## MnPtNi6 in P4/mmm, -1% uniaxial strain along [110]
MACE-MPA-0 (machine-learned potential) results
energy relative to the unstrained cell: 0.988 meV/atom
uniaxial stress, positive in tension: -2.724 GPa